Computed values

crystal; space group; system; functional; remark; result
tetragonal SrInAlS4 (strontium indium aluminum sulfide); P4/nbm; -; r2SCAN+D3(BJ)-ATM; -; hole effective mass (harmonic mean over directions) 1.067 m0
tetragonal Na2SiMoN4; I-4; +1.5% biaxial strain in the (001) plane; DFT (PBEsol); doubtful; hole effective mass (harmonic mean over directions) 1.628 m0
cubic Ba2ZnUO6 (barium zinc uranium oxide); Fm-3m; -; DFT (PBEsol); doubtful; hole effective mass (harmonic mean over directions) 1.310 m0
triclinic SbPbF7; P-1; -; rVV10; doubtful; hole effective mass (harmonic mean over directions) 3.265 m0
Cu2CdSiSe2Te2; C2; -1% uniaxial strain along [001]; r2SCAN meta-GGA; -; "hole effective mass (harmonic mean over directions) 0.232 m0; strain energy 0.361 meV atom⁻¹; uniaxial stress (+ tensile, − compressive) -0.434 GPa"
ZrSnSe2S2; P-4; +2.4% biaxial strain in the (110) plane, other dimensions held; DFT (PBEsol); doubtful; hole effective mass (harmonic mean over directions) 1.510 m0
trigonal ordered GaTe0.5Se0.5; P3m1; -; r2SCAN+D3(BJ); -; hole effective mass (harmonic mean over directions) 0.271 m0
triclinic C10H12N2O4; P-1; -; rVV10; -; hole effective mass (harmonic mean over directions) 1.867 m0
monoclinic CsAlSe2 (cesium aluminum selenide); C2/c; on the lattice of CsGaSe2; SOGGA; -; hole effective mass (harmonic mean over directions) 1.304 m0
Rb2Na3Br5; C2/m; +1% uniaxial strain along [001], other dimensions held; DFT (PBEsol); -; "hole effective mass (harmonic mean over directions) 1.270 m0; strain energy 0.149 meV atom⁻¹; uniaxial stress (+ tensile, − compressive) 0.275 GPa"
hexagonal SiO2; P6322; -1.6% uniaxial strain along [11-20]; TASK; doubtful; hole effective mass (harmonic mean over directions) 1.686 m0
K2NiF4-type Ca2GeO4; -; -; TASK; -; hole effective mass (harmonic mean over directions) 1.362 m0